DFT results

1. lithium sodium bismuth telluride (LiNaBi$_{2}$Te$_{4}$) (P2/m): PET-MAD-S 1.6 (machine-learned potential) formation energy from the elements -0.63 eV atom⁻¹
2. LiO$_{2}$I (Cmcm): rev-vdW-DF2 calculated energy band gap 0.83 eV
3. Ba-Li-Pd compound BaLi$_{2}$Pd (Cmcm): PET-OMat-S (machine-learned potential) Voigt–Reuss–Hill shear modulus 18.18 GPa, Young's modulus E in the Hill approximation 43.44 GPa, ν$_{VRH}$ 0.195, longitudinal wave speed c$_{L}$ in a polycrystal 3.420 km/s, speed of sound (shear waves, polycrystal) 2.106 km/s, elastic Debye temperature θ$_{D}$ 233.2 K
4. Rb2NbBr4I2 (I4/mmm): SOGGA formation energy from the elements -1.31 eV atom⁻¹
5. Mn$_{5}$Si$_{2}$Al (I4/mmm): HSE03 (remark: doubtful: it relaxed to a cell whose proportions differ from the given one's by over 8%) DOS within ~0.2 eV of E$_{F}$ 0.371 states/eV per atom, degree of spin polarisation around E$_{F}$ -37.63 %, largest local magnetic moment (spin contribution) 4.035 Bohr magnetons
6. tantalum zirconium tungsten carbide (Ta$_{3}$ZrW$_{2}$C$_{3}$) (P3m1): r²SCAN DOS within ~0.2 eV of E$_{F}$ 0.464 states/eV per atom
7. Sn$_{7}$Ge$_{5}$Si$_{2}$ (Cm): AM05 (remark: doubtful: it includes the strain energy of another functional's geometry) formation energy from the elements 0.06 eV atom⁻¹
8. cesium potassium thallium chloride (CsK$_{2}$TlCl$_{4}$) (P2/m), +1.5% biaxial strain in (010), no Poisson relaxation: DFT-LDA electron effective mass 0.64 mₑ
9. zinc iron sulfide (ZnFe$_{3}$S$_{4}$) (P-43m): r²SCAN (remark: not the ground state; doubtful) calculated energy band gap 0.00 eV
10. PbTiGeO$_{5}$ (C2/c), pressurized to 8 GPa: r²SCAN lattice parameter a 6.679 angstrom, lattice parameter b 9.009 angstrom, length of lattice vector c 7.097 angstrom, volumetric mass density 6.872 g/cm^3, mean NN distance 1.858 angstrom, maximum distance from O to its first-shell neighbors 1.991 angstrom
11. iron platinum nickel silicide (Fe$_{2}$Pt$_{5}$Ni$_{2}$Si) (P4/mmm): PBEsol+SOC (remark: doubtful) calculated energy band gap 0.00 eV
12. Cr2CoB2 (Immm): LAK calculated energy band gap 0.00 eV
13. Ba3ZnSe4 (R-3c), -0.8% uniaxial strain along [0001]: GW (G0W0@HSE06) energy at which optical absorption first reaches 10 per micrometre 3.890 eV, reflectivity R(λ = 589 nm) 15.38 %, index of refraction at 589 nm 2.291, extinction coefficient at 589 nm 0.000, index of refraction at 193 nm 2.788, extinction coefficient at 193 nm 1.471
14. Hf3C2Sb (P63/mmc), +1.5% biaxial strain in the (0001) plane: GGA-PBEsol calculated energy band gap 0.00 eV
15. Ba2Li2STeF2 (P4mm): DFT-LDA mean atomic volume 20.8 Å³/atom
16. Na$_{2}$CdGeO$_{4}$ (I-4): GGA-PBEsol directionally averaged hole effective mass (harmonic mean) 2.852 mₑ, Voigt–Reuss–Hill shear modulus 21.36 GPa, Young's modulus E in the Hill approximation 57.96 GPa, elastic stiffness coefficient c$_{11}$ 98.82 GPa, elastic stiffness coefficient c$_{12}$ 49.33 GPa
17. AlAgMo2O8 (P-3m1): HSE06+BSE binding energy of the first direct exciton 1.787 eV, lowest bright exciton energy 3.696 eV, RI at 589 nm (incl. excitons) 2.002
18. InGeTe$_{3}$ (P-31m), -0.5% (0001) biaxial strain: rev-vdW-DF2 strain energy per atom 0.447 meV/atom, average in-plane normal stress (+ tensile, − compressive) -0.417 GPa
19. Hf3TiO8 (Cmmm): HSE (remark: doubtful: it includes the strain energy of another functional's geometry) formation energy from the elements -3.37 eV atom⁻¹
20. Li2GaAlO4 (Pmn21): rSCAN (remark: doubtful) directionally averaged hole effective mass (harmonic mean) 2.539 mₑ
21. cesium indium iodide (CsIn$_{4}$I$_{5}$) (R-3m): HSE elastic Debye temperature θ$_{D}$ 102.8 K
22. Mn-Ag-Pt compound MnAg$_{6}$Pt$_{2}$ (Immm), ↑↓↑↓ spin stacking of (110) planes: r²SCAN total magnetic moment per atom 0.00 μ_B/atom
23. Fe-Co-Ni compound FeCoNi$_{6}$ (Pmm2): GGA-PBEsol (remark: doubtful) DOS within ~0.2 eV of E$_{F}$ 1.123 states/eV per atom, degree of spin polarisation around E$_{F}$ -70.11 %, largest local magnetic moment (spin contribution) 2.733 Bohr magnetons
24. calcium tin oxide (Ca$_{2}$SnO$_{4}$) (Pbam), +3% biaxial strain in (010), no Poisson relaxation: r²SCAN (remark: doubtful) directionally averaged hole effective mass (harmonic mean) 2.063 mₑ